First-principles data

Formula, Space group, Case, Functional, Effective mass of electrons [m₀]
Ge3SiO8, P2, "(001) biaxial strain, ε = +0.5%", GLLB-SC, 0.31